Computed values

BaCaAu2Sb2 in P-3m1, no. 164, neutral gold-site vacancy, 24-atom cell | DFT (PBEsol) | calculated HOMO-LUMO gap 0.000 eV
BeAg2SnS4 in I-4, no. 82, vanadium substitutional on tin, 1 in 4 | DFT (PBEsol) | calculated HOMO-LUMO gap 0.000 eV